α-quartz silicon dioxide in #154, N_{O}–Ge_{Si} complex, charge -1, atom: Ge with 1 N at 1.72 Å and 3 O at 1.78 to 1.79 Å, part of the defect
functional: r²SCAN
ground-state q_Bader(Ge): 2.40 e

InGaZnO4 (amorphous, quench rate = 270 K/ps), Ga atom (with a share of the trapped electrons; neighbours O at 1.82, 1.90 and 1.93 Å; nearest metal In at 2.72 Å; 1.63 Å from the defect) at an O vacancy (charge 0; the missing O was bonded to 2 In and 1 Ga; nearest metals Ga at 1.6 Å, In at 1.7 Å, In at 2.5 Å, In at 3.5 Å and In at 3.5 Å)
functional: r2SCAN ΔSCF
remark: not checked against measurements; a learned potential made the glass
Ga 2p core-level shift (CLS) from the mean Ga binding energy in the pristine film: -0.43 eV

ZnEt2 adsorbed on hydroxylated monoclinic HfO2(-111), with 2.3 terminal OH, 2.3 bridging OH and 2.3 H2O per nm², 0.76 intact molecules per nm²
functional: r2SCAN+rVV10
remark: not checked against measurements
adsorption energy E_ads (negative = exothermic): -1.06 eV

gaseous HfF(NH3)⁻, triplet, anion of: amminefluorohafnium
functional: ωB97X-D3(BJ)
remark: a ground state's spin is unsure; more diffuse functions might bind the anion more
R_Hf–F: 1.939 Å
R_Hf–N: 2.343 Å
fluorine–hafnium–nitrogen angle: 174 °

Mo adatom at a close-packed step on Mo(110) with Ru at alternate step-edge sites
functional: transition-state theory on r2SCAN+rVV10
remark: this method missed its lab check on barriers; the slab's magnetism may be an artefact; the added element's arrangement is assumed
hop frequency per pathway for crossing the descending step at 25 °C: 1.4e-06 s⁻¹
hop frequency per pathway for crossing the descending step at 100 °C: 0.0066 s⁻¹
hop frequency per pathway for crossing the descending step at 250 °C: 98 s⁻¹
hop frequency per pathway for crossing the descending step at 400 °C: 20000 s⁻¹

gas-phase reaction SiMe(OMe)3 + NH3 → Si(NH2)(OMe)3 + CH4
functional: PBE0-D3(BJ)
remark: not checked against measurements; the barrier from the reactants' complex may be much higher
ΔH‡ (298 K), one step, relative to separated reactants: 194.7 kJ mol⁻¹
activation entropy ΔS‡ at 298 K and 1 bar, elementary step, referenced to the isolated reactants: -175 J/(mol K)

TiI4 on Ru(0001)-(1×1)-H with H in fcc hollow sites, 0.99 intact molecules per nm²
functional: r2SCAN+rVV10
remark: not checked against measurements
adsorption energy E_ads (negative = exothermic): -0.72 eV